DFT results

With r²SCAN+rVV10, we obtain for BaAg2AsTe4 (I222) a resistivity times mean free path along worst axis of 44.7 ×10⁻¹⁶ Ω m². With r²SCAN+rVV10, we obtain for Cs3Cd2Br2Cl5 (I4/mmm) a mean Bader basin volume (Cs) of 37.4 Å³, a mean Bader basin volume (Cd) of 15.7 Å³, a mean Bader basin volume (Br) of 43.1 Å³ and a mean Bader basin volume (Cl) of 29.4 Å³. With r²SCAN, we obtain for Zr2RhPd5 (Pbam) an absorption of a small sphere in water (400 to 700 nm) of 7.1 μm²/μm³ and an absorption of a small sphere in water (700 to 1350 nm) of 1.5 μm²/μm³. With r²SCAN+rVV10, we obtain for Rb2LiScBr6 (Fm-3m) an electron density of states mass of 10 m_e, an effective density of conduction states at 300 K of 8.1e+20 per cm³, a distance to the next conduction band of 0.00 eV, a hole mass of 1.5 m_e, a hole density of states mass of 5.8 m_e and an effective density of valence states at 300 K of 3.5e+20 per cm³. Calculations on Ca2Ni6GeC (R-3m) with r²SCAN yield a mean Bader basin volume (Ca) of 12.8 Å³, a mean Bader basin volume (Ni) of 14.4 Å³, a mean Bader basin volume (Ge) of 18.4 Å³ and a mean Bader basin volume (C) of 8.6 Å³. With r²SCAN, we obtain for Ca5Ni9P7 (P-6) a states at the Fermi level of 0.60 per eV per atom. With r²SCAN, we obtain for Na4Ce3YS8 (R-3m) an electron effective mass of 1.50 m_e. Calculations on AgHg2O2(NO3) (Pnma) with r²SCAN + SOC yield a valence spin splitting of 0.00 meV, a valence spin splitting coefficient α of 0.00 eV Å, a conduction spin splitting of 0.00 meV and a conduction spin splitting coefficient α of 0.00 eV Å. Calculations on Ba2Ga (I4/mmm) with r²SCAN+rVV10 yield a hydrostatic bulk modulus of 14.1 GPa. With r²SCAN, we obtain for Sc5MgZn6 (Immm) a formation energy of -0.4 eV/atom. With HSE06, we obtain for CuSb2Xe4F20 (I-4) a sizes of the largest moments within atomic spheres (Cu) of 0.83 μB. With r²SCAN, we obtain for Ba5Al5Ge (P-6m2) a bulk modulus of 32 GPa. Calculations on Na2PdRh2Se6 (C2/m) with r²SCAN yield a nearest neighbours (Rh–Se) of 2.49 Å, a nearest neighbours (Pd–Se) of 2.52 Å and a nearest neighbours (Na–Se) of 2.98 Å. With r²SCAN + SOC, we obtain for Lu2GeI2 (R-3m) a valence spin splitting of 0.00 meV, a valence spin splitting coefficient α of 0.00 eV Å, a conduction spin splitting of 0.00 meV and a conduction spin splitting coefficient α of 0.00 eV Å. With r²SCAN+U shifted to the HSE06 gap, we obtain for LaCoB5O10 (P2_1/c) an onset of direct absorption at 1 per μm of 5.16 eV, a calculated onset above band gap of 0.06 eV, an onset of direct absorption at 10 per μm of 6.76 eV, a direct absorption at 589 nm of 0.00 per μm and an efficiency of an ideal solar cell 0.5 μm thick by direct absorption of 0.0 %. Calculations on Ti3Cu2Au (P4mm) with r²SCAN yield a states at Fermi level with spin-orbit coupling of 0.71 per eV per atom. Calculations on Ta8Ir (I4/mmm) with r²SCAN yield a mean Bader charge (Ta) of 0.23 e and a mean Bader charge (Ir) of -1.80 e. With r²SCAN, we obtain for Na2LaSbS4 (Imma) a volume of 24 Å³/atom. With r²SCAN, we obtain for LaRuAl4Si2 (P4/mmm) an elastic constant (C11) of 178 GPa, an elastic constant (C12) of 75.0 GPa, an elastic constant (C13) of 63.8 GPa, an elastic constant (C33) of 174 GPa, an elastic constant (C44) of 63.2 GPa and an elastic constant (C66) of 58.1 GPa. With r²SCAN, we obtain for Co4NiRhIr2 (P4/mmm) an interband ε2 (0.5 eV) of 119, an interband ε2 (0.75 eV) of 67, an interband ε2 (1 eV) of 46, an interband ε2 (1.25 eV) of 40, an interband ε2 (1.5 eV) of 34 and an interband ε2 (2 eV) of 26. Calculations on HfPt9Ga2 (P4/mmm) with r²SCAN yield a reflectance (450 nm) of 64 %, a reflectance (550 nm) of 61 %, a reflectance (633 nm) of 57 % and a reflectance (650 nm) of 57 %. With r²SCAN, we obtain for MgPtIn (P-62m) a colour CIELAB (L*) of 89, a colour CIELAB (a*) of -2, a colour CIELAB (b*) of 5 and a colour CIELAB (C*) of 5. Calculations on Cd2At3Br (Pmm2) with r²SCAN + SOC yield a valence spin splitting of 0.00 meV, a valence spin splitting coefficient α of 0.13 eV Å, a conduction spin splitting of 19 meV and a conduction spin splitting coefficient α of 0.64 eV Å. With r²SCAN+rVV10, we obtain for YSbBr6 (C2) a mean Bader basin volume (Y) of 14.7 Å³, a mean Bader basin volume (Sb) of 20.1 Å³ and a mean Bader basin volume (Br) of 39.1 Å³.